{"formula": "Ru_Ti at the coincidence-site interface between C54 TiSi2(001) and bilayer graphene", "case": "substituting on the most compressed Ti site, one solute atom per 0.59 nm², matched at 1:4 surface cells, rotated by 0.1°, graphene strained by -2.8% and -3.4%, with a the shortest axis and c the longest", "xc": "r2SCAN+rVV10", "remark": "not checked against measurements; an idealized interface, with no sites tried inside the graphene", "solute binding energy relative to a substitutional site in bulk TiSi2, negative if bound [eV]": 0.18}